Compound & Symmetry & Method & λ$_{ep}$ & Conduction-electron mean free path at room temperature [nm] \\
\hline
TiTaAl$_4$ & Amm2 & r²SCAN & 0.301 & 9.707 \\
ordered TaSi$_{0.5}$Ge$_{1.5}$ & Cm & r²SCAN & 0.287 & 13.44 \\